Computed values

[transition-state theory on rev-vdW-DF2//r2SCAN+rVV10] amorphous Al2O3 surface bearing 7.2 OH groups per nm², reaction O-H* + InMe3 → O-InMe2* + CH4 (InMe3 = trimethylindium) at a full inhibitor layer of aniline (bound by aniline + OH* → C6H6N* + H2O; 4.5 per nm²), less one molecule per cell,, 1.11 nm² surface unit cell, gas-phase pressure of 10 Pa (remark: not checked against measurements; one patch of a glass that a learned potential made; the slab has a lower form; with estimated vibrations): Arrhenius activation energy of the reaction from the adsorbed state (250 °C) = 1.34 eV, log10 of the rate constant of the reaction from the adsorbed state in s⁻¹ (250 °C) = 0.2, log10 of the reverse rate constant in s⁻¹ (250 °C) = -3.2, log10 of the reaction probability per collision (250 °C) = -11.4
[transition-state theory on optB88-vdW//r2SCAN+rVV10] pristine W(110), reaction MoCl5 → MoCl4* + Cl* at a full inhibitor layer of pinacolborane (bound by HBpin → BC6H12O2* + ½ H2; 2.7 per nm²), 1.48 nm² surface unit cell, gas-phase pressure of 10 Pa (remark: not checked against measurements; each molecule is taken to wait as the bound ion; from a constrained structure, not a true saddle; the adsorbed precursor is ionized, so this holds only at about one per cell; the inhibitors move aside, over an unknown barrier; the rate leaves out the wait in a deeper state, so may be far too fast; the top may be a constrained point on the way into the layer; with estimated vibrations): Arrhenius activation energy of the reaction from the adsorbed state (400 °C) = 1.36 eV, log10 of the rate constant of the reaction from the adsorbed state in s⁻¹ (400 °C) = 2.0
[transition-state theory on r2SCAN+rVV10] pristine Ru(10-10), reaction HfCl4 → HfCl3* + Cl* at a full inhibitor layer of (dimethylamino)trimethylsilane (bound by SiMe3(NMe2) → SiC5H14N* + ½ H2; 2.2 per nm²), less one molecule per cell,, 0.92 nm² surface unit cell, gas-phase pressure of 10 Pa (remark: not checked against measurements; r2SCAN+rVV10's magnetism here may be an artefact; with estimated vibrations): Arrhenius activation energy of the reaction from the adsorbed state (250 °C) = 0.27 eV, log10 of the prefactor of the reaction from the adsorbed state in s⁻¹ (250 °C) = 13.1, log10 of the rate constant of the reaction from the adsorbed state in s⁻¹ (250 °C) = 10.5, log10 of the reverse rate constant in s⁻¹ (250 °C) = 9.6, log10 of the forward rate per site in s⁻¹, ignoring the reverse reaction (250 °C) = 4.1
[transition-state theory on rev-vdW-DF2//r2SCAN+rVV10] OH-terminated α-cristobalite SiO2(101) (single silanols, 4.9 OH/nm²), reaction Ru(PhEt)(Et-chd) → Ru(PhEt)* + Et-chd (with further changes of bonds; Ru(PhEt)(Et-chd) = (1-ethyl-1,4-cyclohexadiene)(ethylbenzene)ruthenium), 1.63 nm² surface unit cell, gas-phase pressure of 10 Pa (remark: this method missed its lab check on sticking probabilities; a lower path may exist; other bonds change too; the saddle covers only part of the step; the saddle may be that of another motion; with estimated vibrations): Arrhenius activation energy of the reaction from the adsorbed state (250 °C) = 1.80 eV, log10 of the rate constant of the reaction from the adsorbed state in s⁻¹ (250 °C) = -4.6, log10 of the reverse rate constant in s⁻¹ (250 °C) = 8.7, log10 of the reaction probability per collision (250 °C) = -16.5
[transition-state theory on optB88-vdW//r2SCAN+rVV10] pristine Cu(111), reaction Ru(tmm)(CO)3 → Ru(tmm)(CO)2* + CO* (Ru(tmm)(CO)3 = tricarbonyl(trimethylenemethane)ruthenium) at a full inhibitor layer of (dimethylamino)dimethyl(octyl)silane (bound by SiMe2(nOct)(NMe2) → SiC12H28N* + ½ H2; 1.3 per nm²), less one molecule per cell,, 1.48 nm² surface unit cell, gas-phase pressure of 10 Pa (remark: not checked against measurements; with estimated vibrations): Arrhenius activation energy of the reaction from the adsorbed state (250 °C) = 0.54 eV, log10 of the rate constant of the reaction from the adsorbed state in s⁻¹ (250 °C) = 7.9, log10 of the reverse rate constant in s⁻¹ (250 °C) = 2.4, log10 of the forward rate per site in s⁻¹, ignoring the reverse reaction (250 °C) = 0.9
[transition-state theory on HSE06-D3(BJ)//r2SCAN+rVV10] amorphous HfO2 surface bearing 6.7 OH groups per nm², reaction O-H* + Hf(NO3)4 → O-Hf(NO3)3* + HNO3 at a full inhibitor layer of butanethiol (bound by BuSH + OH* → C4H9S* + H2O; 3.3 per nm²), less one molecule per cell,, 1.19 nm² surface unit cell, gas-phase pressure of 10 Pa (remark: not checked against measurements; a higher saddle may lie on the way; an unconfirmed saddle; one patch of a glass that a learned potential made; with estimated vibrations): Arrhenius activation energy of the reaction from the adsorbed state (250 °C) = 0.43 eV, log10 of the rate constant of the reaction from the adsorbed state in s⁻¹ (250 °C) = 9.0, log10 of the reaction probability per collision (250 °C) = 0.0
[transition-state theory on r2SCAN+rVV10] clean TiN (100) facet, reaction Ru(tmm)(CO)3 → Ru(tmm)(CO)2* + CO* (Ru(tmm)(CO)3 = tricarbonyl(trimethylenemethane)ruthenium) at a full inhibitor layer of acetone (bound by acetone → C3H5O* + ½ H2; 3.4 per nm²), 1.78 nm² surface unit cell, gas-phase pressure of 10 Pa (remark: not checked against measurements; from a constrained structure, not a true saddle; its electronic state is in doubt; with estimated vibrations): Arrhenius activation energy of the reaction from the adsorbed state (250 °C) = 1.55 eV, log10 of the prefactor of the reaction from the adsorbed state in s⁻¹ (250 °C) = 13.1, log10 of the rate constant of the reaction from the adsorbed state in s⁻¹ (250 °C) = -1.8, log10 of the forward rate per site in s⁻¹, ignoring the reverse reaction (250 °C) = -11.2
[transition-state theory on rev-vdW-DF2//r2SCAN+rVV10] bare Mo(110), reaction [C8H17O3P]H* + MoCl5 → [C8H17O3P]MoCl4* + HCl at a full inhibitor layer of octylphosphonic acid (bound by OctPO3H2 → PC8H18O3* + ½ H2; 5.9 per nm²), 1.54 nm² cell, gas at 10 Pa (remark: not checked against measurements; from a constrained structure, not a true saddle; the adsorbed precursor is ionized, so this holds only at about one per cell; with estimated vibrations): Arrhenius activation energy of the reaction from the adsorbed state (400 °C) = 8.11 eV, log10 of the rate constant of the reaction from the adsorbed state in s⁻¹ (400 °C) = -48.7
[transition-state theory on optB88-vdW//r2SCAN+rVV10] F/NH-terminated amorphous Si3N4 (4.3 F nm⁻², 4.3 NH nm⁻²), reaction N-H* + Hf(MeCp)2Me(OMe) → N-Hf(MeCp)2Me* + MeOH (Hf(MeCp)2Me(OMe) = methoxo(methyl)bis(methylcyclopentadienyl)hafnium), 1.16 nm² surface unit cell, gas-phase pressure of 10 Pa (remark: r2SCAN+rVV10 missed its lab check on sticking probabilities; its edge-sharing tetrahedra may be unusually reactive; one patch of a glass that a learned potential made; the slab has a lower form; with estimated vibrations): Arrhenius activation energy of the reaction from the adsorbed state (250 °C) = 1.12 eV, log10 of the rate constant of the reaction from the adsorbed state in s⁻¹ (250 °C) = 0.6, log10 of the reverse rate constant in s⁻¹ (250 °C) = 5.8, log10 of the reaction probability per collision (250 °C) = -7.8
[transition-state theory on r2SCAN+rVV10] amorphous MoO3 with 4.1 OH per nm² (a model of molybdenum's native oxide), carrying the product of Mo(MeCp)(CO)2(NO) → Mo(MeCp)(CO)(NO)* + CO, reaction Mo(MeCp)(CO)(NO)* + H2 → MoH(CO)(NO)* + MeCpH, 1.46 nm² surface unit cell, gas-phase pressure of 10 Pa (remark: not checked against measurements; a higher saddle may lie on the way; a lower path may exist; a spin crossing wasn't calculated; one patch of a glass that a learned potential made; the precursor's own reaction is doubtful): Arrhenius activation energy of the reaction from the adsorbed state (250 °C) = 1.59 eV, log10 of the prefactor of the reaction from the adsorbed state in s⁻¹ (250 °C) = 11.5, log10 of the rate constant of the reaction from the adsorbed state in s⁻¹ (250 °C) = -3.8, log10 of the reverse rate constant in s⁻¹ (250 °C) = 3.5, log10 of the reaction probability per collision (250 °C) = -16.9
[transition-state theory on rev-vdW-DF2//r2SCAN+rVV10] clean c-TaN(100), distorted, reaction Hf(NMe2)4 → C8H23HfN4* + H* (by C-H scission, on the surface's metal atoms; Hf(NMe2)4 = tetrakis(dimethylamido)hafnium) at a full inhibitor layer of bis(dimethylamino)dimethylsilane (bound by SiMe2(NMe2)2 → SiC4H12N* + C2H6N*; 1.3 per nm²), less one molecule per cell,, 1.54 nm² surface unit cell, gas-phase pressure of 10 Pa (remark: not checked against measurements; its electronic state is in doubt; the ideal slab's distortion is peculiar to this cell; with estimated vibrations): Arrhenius activation energy of the reaction from the adsorbed state (250 °C) = 0.22 eV, log10 of the rate constant of the reaction from the adsorbed state in s⁻¹ (250 °C) = 11.0, log10 of the reverse rate constant in s⁻¹ (250 °C) = 6.8, log10 of the reaction probability per collision (250 °C) = 0.0
[transition-state theory on rev-vdW-DF2//r2SCAN+rVV10] Si0.5Ge0.5(100) with OH on each dimer's Si and H on its Ge, on alternate sides of the row, reaction O-H* + Hf(NMe2)4 → O-Hf(NMe2)3* + HNMe2 (Hf(NMe2)4 = tetrakis(dimethylamido)hafnium) at a full inhibitor layer of (dimethylamino)trimethylsilane (bound by SiMe3(NMe2) + H* → SiC3H9* + C2H7N; 3.3 per nm²), less one molecule per cell,, 1.22 nm² surface unit cell, gas-phase pressure of 10 Pa (remark: not checked against measurements; from a constrained structure, not a true saddle; one random arrangement of the alloy; with estimated vibrations): Arrhenius activation energy of the reaction from the adsorbed state (250 °C) = 0.26 eV, log10 of the rate constant of the reaction from the adsorbed state in s⁻¹ (250 °C) = 6.2, log10 of the reverse rate constant in s⁻¹ (250 °C) = 7.2, log10 of the reaction probability per collision (250 °C) = -7.8
[transition-state theory on optB88-vdW//r2SCAN+rVV10] bare Rh(111), reaction Ru(EtCp)2 → Ru(EtCp)* + EtCp* (Ru(EtCp)2 = bis(ethylcyclopentadienyl)ruthenium), 0.99 nm² cell, gas at 10 Pa (remark: r2SCAN+rVV10 missed its lab check on sticking probabilities; a higher saddle may lie on the way; crowded by its periodic images; its electronic state is in doubt; r2SCAN+rVV10's magnetism here may be an artefact; the adsorbed molecule has a nearly broken bond): Arrhenius activation energy of the reaction from the adsorbed state (250 °C) = 0.15 eV, log10 of the rate constant of the reaction from the adsorbed state in s⁻¹ (250 °C) = 11.8
[transition-state theory on HSE06-D3(BJ)//r2SCAN+rVV10] OH- and H-passivated Si(100)-(2×1) with one of each on every dimer and the OH groups lined up on a single side of the row, reaction Ru(tmm)(CO)3 → Ru(tmm)(CO)2* + CO (Ru(tmm)(CO)3 = tricarbonyl(trimethylenemethane)ruthenium), 1.18 nm² surface unit cell, gas-phase pressure of 10 Pa (remark: r2SCAN+rVV10 missed its lab check on sticking probabilities): Arrhenius activation energy of the reaction from the adsorbed state (250 °C) = 1.74 eV, log10 of the rate constant of the reaction from the adsorbed state in s⁻¹ (250 °C) = -3.7, log10 of the reverse rate constant in s⁻¹ (250 °C) = 7.8, log10 of the reaction probability per collision (250 °C) = -16.2
[transition-state theory on optB88-vdW//r2SCAN+rVV10] amorphous TiO2 with 4.1 OH per nm², carrying the product of O-H* + Mo(NMe2)4 → O-Mo(NMe2)3* + HNMe2, reaction Mo(NMe2)3* + H2 → MoH(NMe2)2* + HNMe2, 1.46 nm² cell, gas at 10 Pa (remark: not checked against measurements; a lower path may exist; one patch of a glass that a learned potential made; the precursor's own reaction is doubtful): Arrhenius activation energy of the reaction from the adsorbed state (250 °C) = 0.87 eV, log10 of the rate constant of the reaction from the adsorbed state in s⁻¹ (250 °C) = 1.2, log10 of the reverse rate constant in s⁻¹ (250 °C) = 6.8, log10 of the forward rate per site in s⁻¹, ignoring the reverse reaction (250 °C) = -6.2
[transition-state theory on r2SCAN+rVV10] clean RuO2 (110) facet, reaction HfCl4 → HfCl3* + Cl* at a full inhibitor layer of aniline (bound by aniline → C6H6N* + H*; 1.7 per nm²), 1.18 nm² surface unit cell, gas-phase pressure of 10 Pa (remark: not checked against measurements; an unconfirmed saddle; r2SCAN+rVV10's magnetism here may be an artefact; the inhibitors move aside, over an unknown barrier; with estimated vibrations): Arrhenius activation energy of the reaction from the adsorbed state (250 °C) = 0.41 eV, log10 of the prefactor of the reaction from the adsorbed state in s⁻¹ (250 °C) = 13.1, log10 of the rate constant of the reaction from the adsorbed state in s⁻¹ (250 °C) = 9.2, log10 of the reverse rate constant in s⁻¹ (250 °C) = 10.1, log10 of the forward rate per site in s⁻¹, ignoring the reverse reaction (250 °C) = 4.1